DFT results

## (101)-oriented alpha-cristobalite SiO₂ with 4.9 Q3 Si-OH surface sites per nm², band of the bend of OH bonded to Si (mixed with the Si-O stretch of OH bonded to Si; the 3rd highest in wavenumber of 3 such; 2 modes per cell) at the reacting site after the step O-H* + Si(nPr)(OMe)3 → O-Si(OMe)3* + C3H8, simulation cell of 1.6 nm²
r2SCAN+rVV10 results
remark: such values missed their lab check in r2SCAN+rVV10; the product may have lower forms
harmonic wavenumber (intensity-weighted mean): 906 cm-1